Computed values

amorphous Hf2Si2O5N2 network, reaction Si-O + H2 → Si-H + H-O of one molecule with one Si-O bond, at one 1.59 Å bond picked as typical, with the attacked Si bonded to 2 O and 2 N, and the leaving O to 1 Si and 1 Hf at an angle of 171° to the bond, with the molecule beside it, before it reacts; r2SCAN+rVV10 (remark: a learned potential made the glass); distance from the attacked Si to the leaving O: 1.59 Å; distance from the attacked Si to the molecule's attacking H: 4.98 Å; distance from the molecule's attacking H to the transferred H: 0.76 Å; distance from the leaving O to the transferred H: 3.68 Å